Calculated properties

Calculations on a C atom (bonded to 2 H, C and Al; one of 3 alike) of intact adsorbed AlEt3 on AlN(0001) surface with 3/4 of the topmost Al atoms terminated by NH2 and the remaining 1/4 by NH3 (surface concentration Γ = 1.00 nm⁻²) with r²SCAN+rVV10 (remark: the slab has an unscreened polarization field) yield a bond length d(C-H) of 1.10 angstrom, a d_C-C of 1.53 angstrom, a bond length d(C-Al) of 2.00 angstrom and a vertical position with respect to the top non-H surface atom prior to adsorption of 2.9 angstrom.

With r²SCAN+rVV10, we obtain for a C atom (in C4H10N; bonded to 3 H and C; one of 2 alike) of reacted SiH2(NEt2)2 (split into C4H12NSi (on Si) and C4H10N (on Si)) on bare (100)-oriented silicon surface with asymmetric dimers in a primitive (2×2) pattern (surface concentration Γ = 0.42 nm⁻²) (remark: other products may be lower) a bond length d(C-H) of 1.09 angstrom, a d_C-C of 1.52 angstrom and a vertical position with respect to the top non-H surface atom prior to adsorption of 2.8 angstrom.

Calculations on a C atom (in C12H14O3Y; bonded to 3 H and C; one of 2 alike) of the adsorbed product of the step O-Y(MeCp)2* + O3 → O-Y(MeCp)(MeCpO3)* (earlier: Y(MeCp)3 binds at O-H and loses MeCp as MeCpH) on α-cristobalite SiO2(101) surface with 4.9 single silanol groups per nm² (surface concentration Γ = 0.61 nm⁻²) with r²SCAN+rVV10 (remark: the product may have lower forms) yield a bond length d(C-H) of 1.09 angstrom, a d_C-C of 1.50 angstrom and a vertical position with respect to the top non-H surface atom prior to adsorption of 2.2 angstrom.

With r²SCAN+rVV10, we obtain for a C atom (bonded to H, 2 C and Ru, and to W of the surface) of intact adsorbed (benzene)(1,3-cyclohexadiene)ruthenium on clean W(110) (surface concentration Γ = 0.88 nm⁻²) (remark: partly dissociated, with a bond stretched by over 18%) a bond length d(C-H) of 1.09 angstrom, a smallest bonded C–C distance of 1.43 angstrom, an upper end of the C–C bond-length range of 1.52 angstrom, a bond length d(C-Ru) of 2.22 angstrom, an interatomic distance of the C-W bond (adsorbate to substrate) of 2.48 angstrom and a vertical position with respect to the top non-H surface atom prior to adsorption of 2.5 angstrom.

Calculations on a C atom (in CH3O; bonded to 3 H and O) of reacted SiMe3(OMe) (split into C3H9Si (on Si and Ti) and CH3O (on Ti)) on clean C54-TiSi2(001) slab (surface concentration Γ = 0.64 nm⁻²) with r²SCAN+rVV10 (remark: the thin slab distorts; the surface is metastable, as it has a lower form; other products may be lower) yield a bond length d(C-H) of 1.10 angstrom, a bond length d(C-O) of 1.39 angstrom and a vertical position with respect to the top non-H surface atom prior to adsorption of 3.1 angstrom.

Calculations on a C atom (in C9H17N2Zr; bonded to H, 2 C and Zr; one of 5 alike) of the adsorbed product of the step O-H* + ZrCp(NMe2)3 → O-Zr(C5H5)(NMe2)2* + HNMe2 on hydroxylated monoclinic HfO2(-111) slab carrying 2.3 terminal OH groups, 2.3 bridging OH groups and 2.3 H2O molecules per square nanometer of surface (surface concentration Γ = 0.76 nm⁻²) with r²SCAN+rVV10 (remark: the product may have lower forms) yield a bond length d(C-H) of 1.08 angstrom, a smallest bonded C–C distance of 1.41 angstrom, an upper end of the C–C bond-length range of 1.42 angstrom, a bond length d(C-Zr) of 2.54 angstrom and a vertical position with respect to the top non-H surface atom prior to adsorption of 2.3 angstrom.

Calculations on a C atom (bonded to H and 2 C; one of 3 alike) of intact adsorbed pyridine on dimerized (100) surface of Si0.5Ge0.5 with (2×1) periodicity and one chlorine atom adsorbed on each dimer atom (surface concentration Γ = 0.82 nm⁻²) with r²SCAN+rVV10 (remark: one random arrangement of the alloy; a bond of the surface opens) yield a bond length d(C-H) of 1.08 angstrom, a smallest bonded C–C distance of 1.38 angstrom, an upper end of the C–C bond-length range of 1.39 angstrom and a vertical position with respect to the top non-H surface atom prior to adsorption of 2.0 angstrom.

With r²SCAN+rVV10, we obtain for a C atom (bonded to 3 H and C; 3.3 Å above the adsorbate-free surface's top heavy atom) of intact adsorbed acetylacetone (enol) on hydroxylated α-Al2O3(1-102), with 4.1 terminal OH and 4.1 bridging OH per nm² (coverage 0.82 per nm²) (remark: at best metastable, as a reacted form is lower) a bond length d(C-H) of 1.09 angstrom and a d_C-C of 1.49 angstrom.

Calculations on a C atom (bonded to 3 H and C; 3.5 Å above the adsorbate-free surface's top heavy atom; one of 3 alike) of intact adsorbed SiH2(NEt2)2 on bare (0001) β-Si3N4 (surface concentration Γ = 0.67 nm⁻²) with r²SCAN+rVV10 (remark: the surface is metastable, as it has a lower form; partly dissociated, with a bond stretched by over 18%; at best metastable, as a reacted form is lower) yield a bond length d(C-H) of 1.09 angstrom and a d_C-C of 1.52 angstrom.

With r²SCAN+rVV10, we obtain for a C atom (in C5H7O2, which has no bond to the surface; bonded to 3 H and C; one of 2 alike) of reacted acetylacetone (enol) (split into C5H7O2 (with no bond to the surface) and H (on N)) on GaN(10-10), with one NH2 on each top Ga and one H on each top N (coverage 1.01 per nm²) (remark: other products may be lower) a bond length d(C-H) of 1.09 angstrom, a d_C-C of 1.51 angstrom and a vertical position with respect to the top non-H surface atom prior to adsorption of 2.7 angstrom.

Calculations on a C atom (in C2H6Ga; bonded to 3 H and Ga; C-Ga 1.95 Å) of the adsorbed product of the step O-H* + GaMe3 → O-GaMe2* + CH4 on hydroxylated bixbyite In2O3(111), with 3.4 bridging OH per nm² (coverage 0.56 per nm²) with r²SCAN+rVV10 (remark: the product may have lower forms) yield a bond length d(C-H) of 1.09 angstrom and a vertical position with respect to the top non-H surface atom prior to adsorption of 2.1 angstrom.

Calculations on a C atom (in C3H11AlN; bonded to 3 H and N; one of 3 alike) of reacted AlH3(NMe3) (split into C3H11AlN (on Mo) and H (on Mo)) on clean Mo(110) (surface concentration Γ = 0.89 nm⁻²) with r²SCAN+rVV10 (remark: other products may be lower) yield a bond length d(C-H) of 1.09 angstrom, a bond length d(C-N) of 1.48 angstrom and a vertical position with respect to the top non-H surface atom prior to adsorption of 4.5 angstrom.